First-principles data

With GGA-PBEsol, we obtain for a neutral Ir vacancy in IrAgSi2 in Pmn21 (32-atom cell) a density of states within about 0.4 eV of the Fermi level of 0.318 states/eV per atom.

With GGA-PBE, we obtain for Hf2ZrSnO8 in No. 1 a calculated band gap of 3.49 eV.

Calculations on the (11-20) face of In3P2Sb in No. 156 (8.7 Å film) with HSE yield an electron affinity of 3.77 eV.

With r²SCAN, we obtain for the (001) face of cadmium oxide (CdO) in No. 225 (18.8 Å film) an electron affinity of 4.78 eV.

With PET-MAD-S 1.6+D3(BJ) (machine-learned potential), we obtain for Cd3HgSe2S2 in Pm a bulk modulus of 56 GPa.

Calculations on potassium substituting for sodium in antifluorite sodium selenide in No. 225 (1 in 32) with HSE06@PBE yield a calculated widest gap near the Fermi level of 2.861 eV and a calculated gap between filled and empty levels of 2.861 eV.

With GGA-PBEsol, we obtain for Y2Sc2Si2O9F in No. 1 (middle pair) a net spin moment of the cell of 1.944 μB and a largest spin moment on one atom of 0.350 μB.

Calculations on the (10-11) face of ilmenite-type sodium niobate (13.4 Å film) with GGA-PBE yield a mean distance to the nearest neighbour of 1.975 Å, a distance between the film's outermost nuclei of 12.91 Å and a shortest distance between two atoms of 1.774 Å.

With GGA-PBE, we obtain for magnesium substituting for titanium in TiTaMo6 in No. 123 (1 in 4) a density of states within about 0.4 eV of the Fermi level of 0.719 states/eV per atom.

Calculations on Cs2PdPt2Se4 in No. 69 with r²SCAN yield a hole mass (harmonic mean over directions) of 1.021 m_e and an energy of mixing from Cs2Pd3Se4 and Cs2Pt3Se4 in the Fmmm structure of -4.180 meV/atom.

With GGA-PBE, we obtain for a neutral silicon monovacancy (site 5 of 5) in SnSi5C6 in No. 156 (36-atom cell) a mean outward shift of the defect site's first shell of neighbours of 0.294 Å and a largest shift of a host atom of 0.331 Å.

With GGA-PBE, we obtain for the (110) surface of BeTe in F-43m (9.9 Å film) an ionization potential of 5.25 eV.

With HSE, we obtain for Au2P3 in No. 12 (remark: doubtful: the gap is so narrow that the bands may be crossed or inverted) a calculated band gap of 0.10 eV.

With GGA-PBE, we obtain for Pb4SiGe in No. 123 a volume of 30.7 Å³/atom.

With PBE+D3(BJ), we obtain for P substituting for S in 1T-NbS2 in P-3m1 (under +1% of biaxial strain in the (0001) plane, 1 in 18) a density of states within about 0.4 eV of the Fermi level of 0.511 states/eV per atom.

With HSE, we obtain for TiSiO4 in Cmmm a calculated smallest direct gap of 2.648 eV.

With PET-MAD-S 1.6 (machine-learned potential), we obtain for the (010) face of Ca2AgZn in No. 38 (6.1 Å film) a surface energy of 0.75 J/m2.

Calculations on iron substituting for manganese in MnZrO3 in No. 161 (1 in 8) with GGA-PBE yield a substitution energy of 1.18 eV.

Calculations on a 2D sheet of Hf2ZrS6 with GGA-PBEsol yield a mean in-plane Young's modulus of the sheet of 78.45 N/m.

Calculations on a 2D sheet of BiSb5Te9 in No. 8 (2 layers) with PBE+D3(BJ) yield a hole mass (harmonic mean over directions) of 0.184 m_e.

Calculations on a neutral gold monovacancy in AuGa2 in No. 225 (24-atom cell) with r²SCAN yield a mean outward shift of the defect site's first shell of neighbours of -0.205 Å and a largest shift of a host atom of 0.205 Å.

Calculations on a neutral Si vacancy in beta-Y2Si2O7 in C2/m (33-atom cell, from the pure elements) with MACE-MPA-0 (machine-learned potential) yield a formation energy of 15.24 eV.

With LDA, we obtain for the (100) face of InGa2As3 in No. 44 (6.1 Å film) a mean distance to the nearest neighbour of 2.460 Å, a distance between the film's outermost nuclei of 4.680 Å and a shortest distance between two atoms of 2.412 Å.

With r²SCAN, we obtain for the (010) face of NbW2Mo in No. 35 (4.5 Å film) (remark: doubtful: it includes the strain energy of another functional's geometry) a surface energy of 3.02 J/m2.

Calculations on neutral silicon on the germanium site (site 4 of 5) in SiGe5N8 in No. 6 (28-atom cell, from the pure elements) with GGA-PBEsol yield a formation energy of -2.32 eV.

Calculations on Sb4Se3Te3 in C2/m with r2SCAN+rVV10 (remark: doubtful: it includes the strain energy of another functional's geometry) yield a formation energy of -0.19 eV/atom.

Calculations on a neutral sulfur monovacancy in a sheet of tungsten disulfide (WS2) (36-atom cell, W-rich) with GGA-PBEsol (remark: doubtful: it includes the strain energy of another functional's geometry) yield a formation energy of 1.96 eV.

With GGA-PBE, we obtain for the (11-20) face of Ga2NP in No. 156 (7.1 Å film) an electron affinity of 4.31 eV.

Calculations on bismuth substituting for selenium (site 1 of 4) in WSSe in No. 156 (1 in 12) with PBE+D3(BJ) yield a lattice constant a of 3.213 Å, a lattice constant c of 25.28 Å, a mean distance from the doped site to its 3 nearest neighbours of 2.899 Å and a change in volume per atom of 1.257 %.

With SCAN, we obtain for SnSiGe2 in R3m a density of states within about 0.4 eV of the Fermi level of 0.056 states/eV per atom.

Calculations on Pt3Au2Cu in No. 12 with PET-MAD-S 1.6 (machine-learned potential) yield a formation energy of -0.04 eV/atom.

With r²SCAN, we obtain for the (001) face of vanadium dioxide(R) (7.0 Å film) (remark: doubtful) a work function of 4.70 eV. As measured, VO2 (P21/c) has a work function of 4.81 eV.